Computed values

Calculations on the band of the Si-O stretch of O bonded to Ru and Si (one mode per cell) at the reacting site after the step O-Ru(C5H5)* + H2O + H2O → O-Ru(OH)* + CpH + H2O (earlier: RuCp2 binds at O-H and loses Cp as CpH) on hydroxylated (101) face of α-cristobalite SiO2 with 4.9 OH nm⁻² present as single silanols (in-plane cell area of 1.6 nm²) with rev-vdW-DF2 (remark: not checked against measurements; the product may have lower forms) yield an IR band intensity per simulation cell (electric field along the surface normal) of 240 km/mol.